Crystal & System & Method & Remark & Enthalpy at 298 K relative to the separated reactants [kJ/mol] \\
\hline
reactant complex of the gas-phase ligand exchange Sn(N(CH3)2)4 + Zn(C2H5)2 → Sn(N(CH3)2)3(C2H5) + Zn(N(CH3)2)(C2H5) & singlet state & PW6B95-D3(BJ)//ωB97X-D3(BJ) & not checked against measurements & -48.7 \\
intermediate of the gas-phase ligand exchange Rh(MeCp)(chd) + Al(CH3)3 → Rh(CH3)(chd) + Al(MeCp)(CH3)2 & singlet, with both the old and the new bonds; chd: 1,3-cyclohexadiene & PBE0-D3(BJ)//ωB97X-D3(BJ) & not checked against measurements & 21.9 \\
IrH(PF$_3$)$_3$···CH$_3$OH precursor complex on the gas-phase oxidative-addition pathway to IrH$_2$(CH$_3$O)(PF$_3$)$_3$ & singlet state & PBE0-D3(BJ)//ωB97X-D3(BJ) & not checked against measurements; strong spin-orbit coupling is left out & -34.2 \\
entrance-channel complex of the gas-phase Ti(CH$_3$)Cl$_3$ + CH$_3$ → Ti(CH$_2$)Cl$_3$ + CH$_4$ abstraction & doublet spin state & PBE0-D3(BJ)//ωB97X-D3(BJ) & not checked against measurements & -4.2 \\
product complex of the gas-phase protolysis Nb(N(CH$_3$)$_2$)5 + CH$_3$OH → Nb(N(CH$_3$)$_2$)4(CH$_3$O) + HN(CH$_3$)$_2$ & singlet state & PBE0-D3(BJ)//ωB97X-D3(BJ) & not checked against measurements & -93.9 \\
intermediate in the gas-phase exchange of ligands between IrCl(CO)$_3$ and SiH(CH$_3$)$_3$ to give IrH(CO)$_3$ and SiCl(CH$_3$)$_3$ & singlet, containing the reactant's Ir–Cl bond and the product's Ir–H bond but no other reacting bond & PBE0-D3(BJ)//ωB97X-D3(BJ) & not checked against measurements & -61.9 \\
precursor complex for gas-phase protolysis, RuOF$_4$ + (CH$_3$)$_3$CNH$_2$ → RuO((CH$_3$)$_3$CNH)F$_3$ + HF & singlet state & PW6B95-D3(BJ)//ωB97X-D3(BJ) & not checked against measurements & -115.0 \\
pre-reactive complex of the abstraction RuCl2(CO)3 + CH3 → RuCl(CO)3 + CH3Cl in the gas phase & doublet & PBE0-D3(BJ)//ωB97X-D3(BJ) & not checked against measurements & -64.6 \\
reactant complex of the gas-phase ligand exchange SiH2I2 + Al(N(CH3)2)3 → SiHI2N(CH3)2 + AlH(N(CH3)2)2 & singlet state & ωB97M-V//ωB97X-D3(BJ) & not checked against measurements & -46.1 \\
reactant complex (RC) of the protolysis Ti(NH$_2$)$_3$F(g) + NH$_3$(g) → Ti(NH$_2$)$_4$(g) + HF(g) & singlet state & PW6B95-D3(BJ)//ωB97X-D3(BJ) & not checked against measurements & -33.7 \\
pre-reactive complex for gas-phase ligand exchange between HfH$_3$F and AlH$_3$ to form HfH$_4$ and AlH$_2$F & singlet state & r²SCAN-D4//ωB97X-D3(BJ) & not checked against measurements & -182.3 \\